With HSE06@PBE, we obtain for strontium zirconium tin oxide (Sr₃ZrSn₂O₉) [Pmm2] a calculated smallest direct gap of 4.033 eV.

With r²SCAN+SOC, we obtain for cesium lithium sulfide (CsLi₃S₂) [P3̄m1] (under biaxial strain of -1% in the (0001) plane) a calculated smallest direct gap of 3.301 eV.